Simulation summary

We ran DFT (LDA) on SnHgS2 (P-6m2, #187) and found that its volume is 28.0 Å³/atom.

When LiAuTaCl6 (R3, #146) is calculated with rev-vdW-DF2, the a is 6.422 angstrom, the c-axis lattice parameter is 17.42 angstrom, the volumetric mass density is 4.784 g/cm^3, the mean nearest-neighbour (NN) spacing is 2.428 angstrom, the minimum first-shell distance around Cl is 2.379 angstrom and the longest center-to-vertex distance in the Cl coordination polyhedron is 2.635 angstrom.

When Co2Pd (P-3m1) (+1.5% biaxial strain in the (0001) plane) is calculated with MEAM (force field), the volume is 12.7 Å³/atom.

We ran AM05 on TiCoNi2Al2 (Amm2, #38) and found that its electronic density of states near the Fermi level (within about 0.2 eV) is 0.646 states/eV per atom.

We ran DFT (r2SCAN) on LiAg2Al (P4/mmm, #123) (+1.5% biaxial strain parallel to (001)) and found that its calculated band-gap energy is 0.00 eV.

When Na2CoV3O8 (R3c, #161) is calculated with PBE+U, the volume is 11.8 Å³/atom.

When InGa2Sb3 (P3m1, #156) is calculated with PET-OMat-S+D3(BJ) (machine-learned potential), the elastic tensor component C44 is 20.48 GPa, the Voigt-Reuss-Hill Poisson ratio ν_VRH is 0.284, the HV (empirical estimate) is 3.492 GPa, the isotropic aggregate VP is 3.712 km s⁻¹, the isotropic aggregate VS is 2.040 km s⁻¹ and the Debye temperature ΘD from the average sound velocity is 215.8 K.

When Cd3S2Se (I-4m2, #119) is calculated with Stillinger-Weber (force field), the elastic tensor component C44 is 42.54 GPa, the Voigt-Reuss-Hill Poisson ratio ν_VRH is 0.235, the isotropic aggregate VP is 4.589 km s⁻¹, the isotropic aggregate VS is 2.703 km s⁻¹ and the Debye temperature ΘD from the average sound velocity is 301.9 K.

When TaIrO4 (Cmmm, #65) is calculated with revPBE, the wavenumber of the lowest-lying optical phonon at the Brillouin zone centre (negative if imaginary) is 37.32 cm-1.

When 2H-SiC (P63mc) (started as wurtzite) is calculated with EDIP (force field), the Voigt–Reuss–Hill shear modulus is 152.3 GPa, the modulus of elasticity (Hill average) is 373.0 GPa, the elastic tensor component C11 is 437.0 GPa, the elastic tensor component C12 is 128.7 GPa, the elastic tensor component C13 is 112.2 GPa and the elastic tensor component C33 is 453.1 GPa. Experiment gives SiC (phase not stated) a shear modulus of 192 GPa (ceramic, armour-grade tile, density 3.154 g/cm3, ultrasonic) and a Young's modulus of 400 GPa (whisker).

We ran DFT (PBEsol) on AgAu6In5 (P3m1) and found that its electronic density of states near the Fermi level (within about 0.4 eV) is 0.337 states/eV per atom.

When Pb2Ge5Si5 (P3m1, #156) (-0.8% biaxial strain parallel to (0001)) is calculated with DFT (r2SCAN), the perpendicular strain ε⊥ along the (0001) normal is 0.421 %.

When CdZnSnGeO6 (R3, #146) is calculated with DFT (PBE), the directionally averaged hole effective mass (harmonic mean) is 2.554 mₑ.

When CoPdGeSi (P21, #4) is calculated with PET-OMat-S (machine-learned potential), the wavenumber of the lowest-lying optical phonon at the Brillouin zone centre (negative if imaginary) is 95.47 cm-1.

We ran PBE+D3(BJ) on Mg2HgSeTe2 (P3m1, #156) and found that its directionally averaged hole effective mass (harmonic mean) is 0.187 mₑ.

When EuVS4 (I41/amd, #141) is calculated with DFT (PBEsol), the magnetic moment is 1.00 μB/atom.

When ScAlNb2O8 (C222) is calculated with DFT (r2SCAN) (remark: doubtful), the me* is 0.53 mₑ.

When AuCuSn2 (R-3, #148) (+1% biaxial strain parallel to (0001)) is calculated with PW91, the volume is 22.2 Å³/atom.

When Cu3NbS4 (P-43m) (on the lattice of Cu3VS4) is calculated with DFT (PBE), the me* is 1.24 mₑ.

We ran PBE+D3(BJ) on NbW3Se8 (Imm2) (-3% uniaxial strain along [001]) (remark: doubtful) and found that its electronic density of states near the Fermi level (within about 0.4 eV) is 0.279 states/eV per atom.

When HgMgSe2 (R3m, #160) is calculated with PBE+D3(BJ) (remark: doubtful: it includes the strain energy of another functional's geometry), the formation energy per atom is -0.70 eV/atom.

When marcasite RuP2 (-3% biaxial strain parallel to (100)) is calculated with DFT (PBEsol) (remark: without LO-TO splitting), the highest Γ-point phonon frequency is 536 cm-1.

We ran PET-OMat-S+D3(BJ) (machine-learned potential) on Cd2MgSeTe2 (P3m1, #156) and found that its B0 is 42 GPa.

We ran DFT (r2SCAN) on SbAs (R3m) (+4.5% shear strain between [11-20] and [0001]) and found that its electronic density of states near the Fermi level (within about 0.2 eV) is 0.080 states/eV per atom, its elastic strain energy is 5.601 meV atom⁻¹ and its shear stress is 1.504 GPa.